DFT results

C at the O position paired with Sn at the Ga position in monoclinic Ga2O3 (charge +1, on the O site with 3 Ga at 1.84 to 1.94 Å and the Ga site with 6 O at 1.94 to 2.07 Å, atom: Ga with 3 O at 1.85 to 1.89 Å and 1 C at 1.94 Å, 1.9 Å from the defect) was studied in PBEsol ΔSCF on r2SCAN geometries (remark: such values missed their lab check, which had only other elements), where its ΔEB(Ga 2p) relative to the same site in the perfect lattice equals -0.12 eV and its Ga 2p XPS chemical shift vs. the mean of all gallium sites in the defect-free crystal equals -0.05 eV.